DFT results

[SCAN+rVV10] TaIr [Pmma], Mo_Ir defect (site 2 of 2), 1 in 12 (remark: doubtful: it includes the strain energy of another functional's geometry): substitution energy = 1.6 eV
[r2SCAN+D3(BJ)-ATM+SOC] Pd₄Ag₅Sn₃ [P3m1], Cd_Ag defect (site 2 of 5), 1 in 20 (remark: doubtful: it includes the strain energy of another functional's geometry): substitution energy = 0.0 eV
[PBEsol] CsMg₄As₃ [P4/mmm], S_As defect (8-fold site), 1 in 12: substitution energy = 0.0 eV
[PET-MAD-S 1.6 (machine-learned potential)] NaBGeO₄ [I-4], Zn_Na defect, 1 in 8: substitution energy = 2.2 eV
[r2SCAN] Au₂Ag₃ [I4/mmm], Pt_Ag defect (next to 4 Ag and 8 Au), 1 in 15: substitution energy = 0.2 eV
[HSE06] CuInSiO4 [Imma], Bi substituting for Si, 1 in 6: substitution energy = 5.1 eV
[r2SCAN+rVV10] Ge₂Si [Pmm2], Al_Si defect (site 1 of 4), 1 in 16: substitution energy = 0.4 eV
[PBEsol] MgGa₂ [I4/mmm], Al_Mg defect, 1 in 9: substitution energy = 0.3 eV